Calculated properties

When Cu substituting for W at the (103)[010] symmetric tilt grain boundary in C11b WSi2 (one solute atom per 1.00 nm²) is calculated with r²SCAN (remark: not checked against measurements), the energy of the solute at its most stable segregation site minus that on a substitutional site in bulk WSi$_{2}$ is -0.88 eV.